DFT results

[HSE06] ordered GeS0.75Se0.25 [I4/mmm]: calculated E_gap = 0.00 eV
[PBEsol+SOC] NaCl-type SnAs, under 1 GPa: calculated E_gap = 0.00 eV